Calculated properties

We ran r2SCAN+rVV10 on a surface O atom (bonded to Si, and to Si of the adsorbate; accepting an H bond from O; 1.1 Å below the adsorbate-free surface's top heavy atom) beside reacted SiCl2 (inserted into a surface Si-O bond) on non-crystalline SiO2 carrying 4.1 OH per nm² of surface (surface coverage 0.69 nm⁻²) (remark: one small patch, and a learned potential made the glass; the surface is metastable, as it has a lower form; other products may be lower) and found that its bond length O-Si is 1.63 Å, its bond length O-Si (to the adsorbate) is 1.64 Å and its hydrogen-bond length from H to its acceptor (accepted from O) is 2.08 Å.